Q: What does RPBE//r2SCAN+rVV10 give for the reaction 1/2 Br2(g) → Br(surface) on Br/Nb(110) with 9.8 Br atoms nm⁻² adsorbed on the originally clean surface (0.92 nm² cell) (remark: r2SCAN+rVV10 missed its lab check)?
A: The average ΔE of reaction over the coverage range from zero to the present coverage is -1.95 eV and the mean energy change of the reaction on going from 6.5 nm⁻² to this coverage is -0.73 eV.